First-principles data

Compound  Case  Functional  Remark  Shortest Sr–S bond length, q = -3 [Å]  Sr dopant offset from the lattice site at q = -3 [Å]
rhombohedral MoS2  Sr_Mo defect  DD-RSH-CAM  this charge state isn't settled  2.68  0.02